First-principles data

Formula, Symmetry, Method, Result
cubic Tl2MoSiF6, Fm-3m, HSE06, calculated minimum direct energy gap 1.25 eV; density 5.67 g/cm³
monoclinic Na3BiZn2O6, C2/m, r²SCAN, calculated minimum direct energy gap 1.80 eV